Simulation summary

- zinc-blende InP (space group F-43m), C_i, neutral, 2 unpaired electrons: HSE06 (partly with r2SCAN force constants) + T-matrix and Boltzmann transport (remark: the same calculation in r2SCAN missed its lab check; leaves out scattering by the defect's spin or reorientation; rough, as an atom is too loosely held to be harmonic) κ_lat(300 K) at a defect concentration of 1×10¹⁷ cm⁻³ 71.0 W/m-K, lattice thermal conductivity (LTC) with 1 × 10^18 defects/cm^3 at T = 300 K 66.0 W/m-K, kL (300 K, defect conc. 1e19 cm⁻³) 48.1 W/m-K, lattice thermal conductivity at 300 K for a defect concentration of 1 × 10²⁰ cm⁻³ 25.9 W/m-K, kL (300 K, defect conc. 1e21 cm⁻³) 11.8 W/m-K
- amorphous SiO2 with 4.1 OH/nm², band of the bend of OH bonded to Si (mixed with the Si-O stretch of OH bonded to Si; 3 modes per cell) at the reacting site after the step O-H* + O-HfBr3* → (O)2HfBr2* + HBr (earlier: HfBr4 binds at O-H and loses Br as HBr), 1.5 nm² cell: DFT (PBEsol) (remark: such values missed their lab check in r2SCAN+rVV10; one small patch, and a learned potential made the glass; the product may have lower forms; less sure, as it couples to atoms that were held) ω_harm (intensity-weighted mean) 852 cm⁻¹
- the aqueous cleavage of the Si-H bond of Si(SiH3)2(OH)-H (a cluster model of silicon) by water (helped by H3PO4), 3 further explicit waters, etchant at 1 mol/L, an alternative to the lowest path found, direct path with no adduct: ωB97M-V/C-PCM//B3LYP-D4 (remark: this method missed its lab check) maximum Gibbs energy rise from the reactants or any minimum to a later transition state at 25 °C 117.8 kJ/mol
- Mo_Mg-doped MgZnO2 (Pmc2_1, 3.12% of Mg sites, 6.6×10^20 cm^-3), ordered alloy, periodic array of neutral dopants, at the undoped r2SCAN lattice, site symmetry 1, no spin-orbit coupling: LAK on r2SCAN geometries (remark: not checked against measurements; another form is close in energy, and other methods may prefer it) band centre of the minority-spin Mo d states in the conduction band above the VBM 4.94 eV, bottom of the minority-spin molybdenum d level in the conduction band above the valence band edge 4.46 eV, E_top(Mo d, minority spin, in CB) − E_VBM 6.00 eV, minority-spin Mo d-level occupancy in the CB 0.0 %, Mo weight of the minority-spin Mo d level in the CB 59 %
- amorphous phase of In-Ga-Zn-O with 3:1:2 cation stoichiometry, O atom (bonded to 1 Ga and 2 Zn; 3.64 Å from the defect) at interstitial H (charge -1; as a hydroxyl; nearest metals Ga at 2.6 Å, In at 2.7 Å, In at 2.7 Å, Zn at 2.8 Å and Zn at 2.8 Å): r2SCAN meta-GGA (remark: not checked against measurements; a learned potential made the glass; metals trap two of the electrons, and in HSE06 such forms are almost never as stable as charge +1; includes a lasting rearrangement of the glass; without the cell's charged background, about 0.2 eV higher per unit of positive charge; with the core hole its sign may differ) O 1s binding energy shift without final-state effects, relative to the O average in the defect-free film -0.04 eV, initial-state O 1s core-level shift (CLS) from the same atom's binding energy in the pristine structure 0.22 eV
- amorphous phase of In-Ga-Zn-O with 1:2:1 cation stoichiometry, O atom (bonded to 2 Ga and 2 Zn; 2.89 Å from the defect) at an O vacancy with one H 3.9 Å away (charge -1; as H on metal; the missing O was bonded to 2 Ga and 1 Zn; the metals nearest to the vacant site are Ga at 1.3 Å, Ga at 2.1 Å, In at 2.1 Å, Ga at 3.3 Å and Ga at 3.4 Å): r2SCAN meta-GGA (remark: such values missed their lab check; a learned potential made the glass; metals trap two of the electrons, and in HSE06 such forms are almost never as stable as charge +1; the sign means little, as η is near 1) electric quadrupole coupling constant C_Q of the O-17 nucleus 2.68 MHz, EFG asymmetry parameter η 0.91
- aqueous oxidation of the Si-Si bond of SiH(NH2)2-SiH3 (a cluster model of silicon-rich nitride) by peracetic acid, 3 further explicit waters, etchant at 1 mol/L, multistep oxidation: r2SCAN-D4/SMD//B3LYP-D4 (remark: this method missed its lab check) free energy of the pre-reaction complex with respect to the isolated reactants at 25 °C 13.0 kJ/mol, G_rel of the 1st TS (forming Si–O bond, 25 °C, zero at separated reactants) 26.0 kJ/mol, free energy of the adduct intermediate relative to the isolated reactants at 25 °C -24.4 kJ/mol, ΔG(TS2) vs. separated reactants, 2 Si–O bonds forming, Si–Si breaking, O–O breaking, T = 25 °C -30.5 kJ/mol, relative Gibbs energy of the post-reaction complex (25 °C, separated reactants as zero) -585.5 kJ/mol
- initially bare Cu(111), then modified (added N: 6.1 per nm²), recoil ejection of N from the surface, kick along the outward normal to the N atom, which has 4 N-Cu bonds to the surface and lies 0.16 Å below the highest atom, 0.66 nm² cell at 0 K, one trajectory after a recoil of 6.124 eV: r2SCAN molecular dynamics E⊥(N) at t = 86.74 fs 0.35 eV, E⊥(N) at t = 109.2 fs 0.31 eV
- 3C-CSi (space group F-43m), Si_i, net spin 0 μB at charge +4 and 1 μB at charge +3: DD-r2SCAN (remark: such values missed their lab check) relaxation energy in charge state +4, from the equilibrium geometry of charge state +3 0.16 eV, electron–phonon coupling strength (Huang–Rhys factor) in charge state +4, from the geometry of charge state +3 1.9, energy of the effective phonon mode at charge +4, 1D configuration coordinate for the +4/+3 transition 71 meV, relaxation energy in charge state +3, from the equilibrium geometry of charge state +4 0.14 eV, electron–phonon coupling strength (Huang–Rhys factor) in charge state +3, from the geometry of charge state +4 1.7, energy of the effective phonon mode at charge +3, 1D configuration coordinate for the +4/+3 transition 60 meV
- amorphous phase of In-Ga-Zn-O with 2:3:1 cation stoichiometry, O atom (neighbours Ga at 1.85 Å (which has 4 O), Zn at 2.02 Å (4 O), Ga at 2.15 Å (6 O), In at 2.17 Å (5 O); 3.77 Å from the defect) at an O vacancy (charge +2; the missing O was bonded to 1 In, 2 Ga and 1 Zn; nearest metals In at 2.0 Å, Ga at 2.0 Å, Zn at 2.2 Å, Ga at 2.4 Å and Ga at 3.4 Å): r2SCAN meta-GGA (remark: not checked against measurements; a learned potential made the glass; includes a lasting rearrangement of the glass; without the cell's charged background, about 0.2 eV higher per unit of positive charge; with the core hole its sign may differ) O 1s binding energy shift without final-state effects, relative to the O average in the defect-free film 0.39 eV, initial-state O 1s core-level shift (CLS) from the same atom's binding energy in the pristine structure 0.73 eV
- amorphous Si3N4 with surface densities of 4.3 F per nm² and 4.3 NH per nm², O atom (bonded to N of the surface) of reacted O3 (split into O (on N) and O2 (on Si)), coverage 0.86 per nm²: PBEsol ΔSCF on r2SCAN+rVV10 geometries (remark: its lab check passed, but had no case like this; one small patch, and a learned potential made the glass; the surface is metastable, as it has a lower form; other products may be lower; less sure, as electrons probably drifted into a level that the hole pulls down) binding energy Eb of the oxygen 1s level with respect to the vacuum level of the surface without adsorbates (calibrated to one measured line) 537.64 eV
- the gas-phase ligand exchange Mo((CH3)3CN)2Cl2 + Si2H6 → MoH((CH3)3CN)2Cl + SiH3SiH2Cl: ωB97X-D3(BJ) ΔS_rxn at 298 K and 1 bar 24.3 J/(mol K), zero-point vibrational energy contribution to the heat of reaction 0.9 kJ/mol
- clean Y2O3(111) surface of the bixbyite phase, ligand transfer O* + SO2Cl2 → O-SO2Cl* + Cl*, which hands Cl to a top Y atom (originally bonded to 5 O), 1.94 nm² cell: r2SCAN+rVV10 (remark: the saddle covers only a later part of the step) r(Cl-Y) at the TS, bond formed 3.67 Å, r(S-O) at the TS, bond formed 1.61 Å, S-Cl separation at the saddle point (bond broken in the reaction) 2.63 Å, minimum possible magnitude of the TS imaginary frequency 127 cm⁻¹
- amorphous-phase InGaZnO4, hydroxyl's O at interstitial H (charge -1; with two electrons trapped on metals): LAK ΔSCF on r2SCAN geometries (remark: a learned potential made the glass; some sites may ionize in a larger cell; some sites aren't minima in HSE06; most sites include a lasting rearrangement of the glass; most sites are probably less stable than at charge +1) O 1s ΔBE spread (1σ over 64 sites) 0.47 eV
- boron-doped R3m InGaZnO4 with a dopant concentration of 1.4×10²¹ cm⁻³ (11.1% of the zinc sites), crystal with Ga and Zn in separate layers, periodic array of neutral dopants, at the undoped r2SCAN lattice, site symmetry m, no spin-orbit coupling: HSE06 on r2SCAN geometries (remark: not checked against measurements) calculated intrinsic band gap of the host material 2.995 eV
- V_O+Cl near the SiO2/Si0.75Ge0.25(001) interface, with the Si0.75Ge0.25 strained to Si, 0.3 Å into the Si0.75Ge0.25 from interface 1: HISS (remark: one site in one model; the same calculation in HSE06 missed its lab check) (+1/-1) charge transition level above the VBM of Si0.75Ge0.25 1.14 eV
- bare Ni(111), ordered monolayer of the phosphonic acid C12H24F3O3P (R-PO(OH)2 → RPO3H* + ½ H2, R = 12,12,12-trifluorododecyl), 4.81 molecules per nm², 1 per cell: r2SCAN+rVV10 on rev-vdW-DF2 geometries (remark: this kind of calculation missed its lab check; such changes were mostly too negative) ΔΦ 0.81 eV
- amorphous oxide of In and Ga in the atomic ratio 1:5, O atom (bonded to 1 In and 3 Ga; 3.92 Å from the defect) at an O vacancy holding one H (charge -1; as H on metal; the missing O was bonded to 1 In and 2 Ga; nearest metals Ga at 1.7 Å, In at 1.9 Å, Ga at 2.1 Å, Ga at 3.1 Å and Ga at 3.6 Å): LAK on r2SCAN geometries (remark: such values missed their lab check; a learned potential made the glass; metals trap two of the electrons, and in HSE06 such forms are almost never as stable as charge +1) electric quadrupole coupling constant C_Q of the O-17 nucleus -2.20 MHz
- amorphous In-Zn oxide (In:Zn = 2:1), In atom (with a share of the trapped electrons; neighbours O at 2.10, 2.15, 2.21 and 2.58 Å; H at 2.30 Å; nearest metal In at 2.87 Å; 1.75 Å from the defect) at an O vacancy holding one H (charge -1; as H on metal; the missing O was bonded to 3 In; nearest metals In at 1.8 Å, In at 2.1 Å, In at 2.7 Å, In at 3.5 Å and In at 3.6 Å): HSE06 ΔSCF on r2SCAN geometries (remark: not checked against measurements; a learned potential made the glass; it may ionize in a larger cell; metals trap two of the electrons, and in HSE06 such forms are almost never as stable as charge +1; without the cell's charged background, about 0.2 eV higher per unit of positive charge) In 3d XPS binding energy shift vs. the mean over In atoms in the defect-free film -0.63 eV
- amorphous phase of In-Ga-Zn-O with 10:1:1 cation stoichiometry, In atom (bonded to 5 O; to 6 O without the defect; 2.48 Å from the defect) at an O vacancy (charge 0; the missing O was bonded to 4 In; nearest metals In at 1.7 Å, In at 2.0 Å, In at 2.5 Å, In at 2.9 Å and Zn at 3.7 Å): HSE06 on r2SCAN geometries (remark: such values missed their lab check, which had only other elements; a learned potential made the glass) nuclear quadrupole interaction constant C_Q(¹¹⁵In) 334 MHz
- reaction Mo(acac)3* → Mo(CH3C(O)CC(CH3)O)(acac)2* + H* on Mo(110) precovered with 1.1 acac per nm², 1.75 nm² cell, acac: acetylacetonate: harmonic transition-state theory on RPBE//rev-vdW-DF2 (remark: the layer rearranges into a higher form than its reference, and a lower one may exist; the search may have missed a lower arrangement of the layer; may be too fast, as any rise to the separated fragments isn't counted) decadic logarithm of the forward rate coefficient in s⁻¹ at 200 °C 11.0, decadic logarithm of the forward rate coefficient in s⁻¹ at 300 °C 11.4, decadic logarithm of the forward rate coefficient in s⁻¹ at 400 °C 11.8, common logarithm of the reaction probability per surface collision from the gas phase at 300 °C, layer blocking not included -7.9
- wurtzite AlN co-doped with Ca (16.7% of cation sites) and Ti (16.7% of cation sites), (0001) film at -1% biaxial strain, one quasi-random Al32Ca8Ti8N48 cell, uniform polarization reversal through the layered hexagonal structure: DFT (PBEsol) (remark: the same calculation in r2SCAN+rVV10 missed its lab check; real films switch at far lower fields) forward intrinsic coercive field (maximum-slope estimate from the switching path) 32.9 MV/cm, intrinsic switching field from the maximum slope of the energy path, backward 31.5 MV/cm
- gaseous Si(nPr), name: propylsilicon: binary-encounter-Bethe (BEB) theory on G0W0 levels//ωB97X-D3(BJ) (remark: not checked against measurements) total electron-impact ionization cross section at 50 eV 13.0 Å², total electron-impact ionization cross section at 70 eV 13.2 Å², total electron-impact ionization cross section at 100 eV 12.4 Å², total electron-impact ionization cross section at 200 eV 9.37 Å², total electron-impact ionization cross section at 500 eV 5.30 Å², total electron-impact ionization cross section at 1000 eV 3.17 Å²
- zinc-blende AsGa (space group F-43m), nearest-neighbor Ga_As–Ga_As pair, charge -1, spin 1/2, about C1 symmetry, nucleus: Ga with 3 As at 2.45 to 2.53 Å and 1 Ga at 2.54 Å, 2.54 Å from the atom with the most spin: PBEsol on HSE06 geometries (remark: sensitive to the k-mesh) Voronoi spin population of the atom 0.034 electrons
- gaseous Ru(HCOO)Cl(CO)3: ωB97X-D3(BJ) μ_tot 4.21 D
- Ru(C2H5)Cp(CO)2 adsorbed on Ru(10-15) precovered with 8.9 O per nm², 1.69 nm² cell: optB88-vdW//rev-vdW-DF2 (remark: the same calculation in rev-vdW-DF2 missed its lab check on clean surfaces; the layer rearranges into a higher form than its reference, and a lower one may exist; the layer has a lower arrangement that the search missed; the search may have missed a lower arrangement of the layer) adsorption energy (negative values indicate binding) -2.06 eV
- (111) face of silicon with Br at a coverage of 2.6 nm⁻² substituting for H in an original termination of one H per outermost atom, recoil ejection of SiBr from the surface, kick along the outward normal to the group SiBr as a whole, which has 3 Si-Si bonds to the surface and whose Si lies 2.25 Å below the highest atom, 1.15 nm² cell at 0 K, one trajectory after a recoil of 18.73 eV: r2SCAN molecular dynamics increase in potential energy at t = 73.88 fs 9.01 eV, increase in potential energy at t = 86.32 fs 9.88 eV, increase in potential energy at t = 99.38 fs 10.29 eV
- CTa (space group Fm-3m), vacancy-mediated Be diffusion, on Ta's site, paired with a vacancy of Ta, rich limits set by the pure elements or spontaneous vacancies, ignoring other compounds: PBEsol on r2SCAN geometries (remark: the same calculation in r2SCAN missed its lab check; the lowest pair isn't fully relaxed; diffusion in real samples may be far faster) Ea for diffusion, equilibrium cv, Ta-rich 7.64 eV, Ea for diffusion, equilibrium cv, C-rich 7.21 eV
- amorphous-phase Ga2O3, Ga atom (bonded to 4 O; to 5 O without the defect; 3.56 Å from the defect) at interstitial H (charge -1; as a hydroxyl; nearest metals Ga at 2.4 Å, Ga at 2.4 Å, Ga at 2.9 Å, Ga at 3.3 Å and Ga at 3.4 Å): HSE06 on r2SCAN geometries (remark: such values missed their lab check; a learned potential made the glass; metals trap two of the electrons; includes a lasting rearrangement of the glass) ⁷¹Ga quadrupole coupling C_Q (eQV_zz/h) 7.3 MHz
- short-circuited W(110)/Pca2_1-ZrO2(001)/W(110) heterostructure, 8 cation planes thick, bcc W strained to fit the film, abrupt single-domain model, polarization counted from cubic fluorite, with 1/2 O removed and 1/2 N added for each outermost cation at its top interface, polarized toward the top interface: PBEsol on r2SCAN+rVV10 geometries (remark: not checked against measurements) Δ(E_CBM − EF) at the top interface relative to the stoichiometric termination -0.52 eV
- hydroxylated α-Al2O3(1-102), with 4.1 terminal OH and 4.1 bridging OH per nm², gain peak (mostly the antisymmetric C-H stretch of CH3 bonded to Si; the lower in wavenumber of 2 such) in the infrared difference spectrum (after less before, reacting groups only, field normal to the surface, 20 cm-1 line width) of the step O-H* + SiMe3(NMe2) → O-SiMe3* + HNMe2, 1.2 nm² cell: r2SCAN+rVV10 (remark: not checked against measurements; the product may have lower forms) IR intensity gain per cell, expressed as a single line of equal peak height 4.5 km/mol
- cleavage of Zr-O in Zr(OH)3-OZr(OH)3 by HOOC-COOH in water, Zr(OH)3-OZr(OH)3 being a cluster model of ZrO2, 3 further explicit waters, etchant at 1 mol/L, a path on which the metal first binds the new group: ωB97M-V/C-PCM//B3LYP-D4 (remark: this method missed its lab check; the change with temperature is unreliable; the metal has fewer neighbors than in many solids, so may react far more easily than its film; the metal may hold too few waters; ωB97M-V's barriers on metals are below measured ones; forms with a further bridge, which can be much lower, were left out) decadic logarithm of the Eyring–Polanyi rate per bond in s⁻¹ at 80 °C with etchant at 1 mol dm⁻³ 3.8